First-principles data

## reduced-density amorphous InGaZnO4 (ρ = 4.75 g cm⁻³), In atom (neighbours O at 2.07, 2.09, 2.12, 2.17 and 2.28 Å; nearest metal Zn at 3.08 Å; 7.76 Å from the defect) at an O vacancy (charge +1; the missing O was bonded to 2 In, 1 Ga and 1 Zn; nearest metals Ga at 1.9 Å, Zn at 2.4 Å, In at 2.7 Å, In at 2.8 Å and Zn at 3.4 Å)
HSE06 on r²SCAN geometries results
remark: a learned potential made the glass; this form is never the stable one in HSE06
net s spin on the atom (in its PAW sphere): 0.002 electrons
net p spin on the atom (in its PAW sphere): 0.000 electrons
net d spin on the atom (in its PAW sphere): 0.000 electrons